Calculated properties

Q: What does r²SCAN+rVV10 give for Ga₂MnO₄ (No. 12) (remark: not the ground state)?
A: The max. atomic spin moment ms is 4.388 μB.
Measurements on Ga2MnO4 (spinel, Fd-3m) find an ordered moment of 3.6 μB (for Mn, Mn2+ on tetrahedral A sites, neutron diffraction).

Q: What does LDA give for HfGa2-type Al₂Ti?
A: The electronic DOS in a window of about ±0.4 eV centered on the Fermi energy is 0.450 states/eV per atom.